Formula  Symmetry  Case  Method  Remark  Result
Al2GaBP4  Pm, No. 6  -  MACE-MPA-0+D3(BJ) (machine-learned potential)  -  volume per atom 17.9 Å^3/atom
ordered Hf0.5Zr0.5  P-6m2, No. 187  -  DFT-LDA  without LO-TO splitting  ω_max(Γ) 142 cm⁻¹
VNbO5  Cm, No. 8  +3% isotropic strain within the (001) plane  GGA-PBE  -  computed E_g^dir 1.704 eV
NiAuLi4O5  Cmcm, No. 63  -  r²SCAN  -  net magnetic moment μ 0.00 Bohr magnetons per atom
ordered Zr0.5Ti0.5N  Pmmn, No. 59  -  RPBE  doubtful: it includes the strain energy of another functional's geometry  E_f -1.52 eV per atom
zircon-type scandium phosphate  I4_1/amd, No. 141  under uniaxial strain of -1.5% in the [110] direction  PET-OMat-S (machine-learned potential)  -  E_strain 0.812 meV per atom; σ (uniaxial, tension positive) -1.607 GPa
InZnAu2  P-6m2, No. 187  0.5 GPa  GGA-PBE  -  DOS within ~0.4 eV of E_F 0.342 states/eV per atom
Ni6MoZr  Pmm2, No. 25  -  EAM (force field)  -  volume per atom 12.2 Å^3/atom